First-principles data

- cubic zinc telluride in F-43m, substitutional Na on the Zn site at the Te-core 30° Shockley partial, Burgers vector 1/6⟨112⟩, line along ⟨110⟩, glide plane (111), lowest core structure found, one defect per 17.3 Å of line: HSE06 on r²SCAN geometries (remark: the same calculation in r2SCAN missed its lab check in Si; the core shifts or is rebuilt, so it depends on the defects' spacing; includes the potential of a charged line, which depends on the cell) binding energy to the dislocation (positive = attractive) at a Fermi level 0.5 eV above the VBM 1.59 eV, binding energy to the dislocation (positive = attractive) at a Fermi level 2.08 eV above the VBM 0.23 eV
- cubic indium phosphide in F-43m, phosphorus vacancy in the core of the 30° P-core Shockley partial, Burgers vector 1/6⟨112⟩, line along ⟨110⟩, glide plane (111), core structure: glide set, with its core atoms paired along the line, one defect per 16.7 Å of line: dielectric-dependent r²SCAN hybrid on r²SCAN geometries (remark: the same calculation in r2SCAN missed its lab check in Si; includes the potential of a charged line, which depends on the cell) defect–dislocation interaction energy at EF = Eg/2 above the VBM, attraction counted as positive, charge -1 at the core and +1 in bulk 1.15 eV
- Si in Fd-3m, interstitial Zr at the 90° Shockley partial, Burgers vector 1/6⟨112⟩, line along ⟨110⟩, glide plane (111), core structure: glide set, with the double-period reconstruction, one defect per 15.4 Å of line: dielectric-dependent r²SCAN hybrid on r²SCAN geometries (remark: the same calculation in r2SCAN missed its lab check) binding energy to the dislocation in charge state +1 (positive = attractive) 0.93 eV
- cubic gallium arsenide in F-43m, F_i at the 90° Ga-core Shockley partial, Burgers vector 1/6⟨112⟩, line along ⟨110⟩, glide plane (111), core structure: glide set, with the double-period reconstruction, one defect per 16.0 Å of line: HSE06 on r²SCAN geometries (remark: the same calculation in r2SCAN missed its lab check in Si; includes the potential of a charged line, which depends on the cell) binding energy to the dislocation (positive = attractive) at a Fermi level 0.45 eV above the VBM 2.19 eV, binding energy to the dislocation (positive = attractive) at a Fermi level 1.19 eV above the VBM 0.71 eV
- AlAs in F-43m, S on As's site at the Al core of the 30° Shockley partial, Burgers vector 1/6⟨112⟩, line along ⟨110⟩, glide plane (111), core structure: glide set, with its core atoms paired along the line, one defect per 16.1 Å of line: DFT (r2SCAN) (remark: this method missed its lab check in Si; includes the potential of a charged line, which depends on the cell) binding energy to the dislocation in charge state +1 (positive = attractive) 0.53 eV
- cubic gallium phosphide in F-43m, V_Ga defect at the 30° Shockley partial with P core, Burgers vector 1/6⟨112⟩, line along ⟨110⟩, glide plane (111), core structure: glide set, with its core atoms paired along the line, one defect per 15.4 Å of line: dielectric-dependent r²SCAN hybrid on r²SCAN geometries (remark: the same calculation in r2SCAN missed its lab check in Si; includes the potential of a charged line, which depends on the cell; a neighbour fills the vacancy at the core or in the bulk) defect–dislocation interaction energy at EF = Eg/2 above the VBM, attraction counted as positive, charge -1 at the core and -2 in bulk 1.19 eV
- Ir in Fm-3m, Sb on Ir's site at the 1/2⟨110⟩ edge dislocation, Burgers vector 1/2⟨110⟩, line along ⟨112⟩, glide plane (111), one defect per 9.4 Å of line: RPBE on PBEsol geometries (remark: the same calculation in r2SCAN missed its lab check in other metals) defect–dislocation interaction energy, with attraction counted as positive 1.85 eV
- hexagonal silicon carbide in P63mc, W replacing Si at an edge-type threading dislocation with an a-type Burgers vector, 4H polytype, Burgers vector 1/3⟨11-20⟩, line along [0001], glide plane (1-100), lowest core structure found, one defect per 10.1 Å of line: DFT (r2SCAN) (remark: this method missed its lab check in Si; may not be converged with the cell's size; a better reconstructed core would probably bind less) binding energy to the dislocation (positive = attractive) at a Fermi level 0.69 eV above the VBM 3.57 eV, binding energy to the dislocation (positive = attractive) at a Fermi level 1.38 eV above the VBM 4.14 eV
- cubic germanium in Fd-3m, Mn_Ge at the 90° Shockley partial, Burgers vector 1/6⟨112⟩, line along ⟨110⟩, glide plane (111), core structure: glide set, with the single-period reconstruction, one defect per 16.1 Å of line: DFT (r2SCAN) (remark: this method missed its lab check in Si; the clean core has a lower form, which was corrected for) defect–dislocation interaction energy at EF = Eg/2 above the VBM, attraction counted as positive, charge -1 at the core and -2 in bulk 1.20 eV, binding energy to the dislocation in charge state 0 (positive = attractive) 1.06 eV, binding energy to the dislocation in charge state -1 (positive = attractive) 1.09 eV
- cubic tantalum in Im-3m, gallium replacing tantalum at the pure edge (1/2)⟨111⟩ dislocation, Burgers vector 1/2⟨111⟩, line along ⟨112⟩, glide plane (110), one defect per 8.0 Å of line: DFT-PBEsol (remark: the same calculation in r2SCAN missed its lab check) defect–dislocation interaction energy, with attraction counted as positive 0.63 eV
- cubic gallium antimonide in F-43m, substitutional O on the Sb site at the Ga-core 90° Shockley partial, Burgers vector 1/6⟨112⟩, line along ⟨110⟩, glide plane (111), core structure: glide set, with the double-period reconstruction, one defect per 17.3 Å of line: DFT (r2SCAN) (remark: this method missed its lab check in Si; includes the potential of a charged line, which depends on the cell) defect–dislocation interaction energy at EF = Eg/2 above the VBM, attraction counted as positive, charge +1 at the core and -1 in bulk 1.02 eV, binding energy to the dislocation in charge state +1 (positive = attractive) 1.10 eV, binding energy to the dislocation in charge state -1 (positive = attractive) 1.02 eV
- cubic cadmium telluride in F-43m, Cu_i at the 30° Te-core Shockley partial, Burgers vector 1/6⟨112⟩, line along ⟨110⟩, glide plane (111), lowest core structure found, one defect per 18.5 Å of line: DFT (r2SCAN) (remark: this method missed its lab check in Si; includes the potential of a charged line, which depends on the cell) binding energy to the dislocation (positive = attractive) at a Fermi level 0.51 eV above the VBM 1.20 eV, binding energy to the dislocation (positive = attractive) at a Fermi level 1.12 eV above the VBM 1.20 eV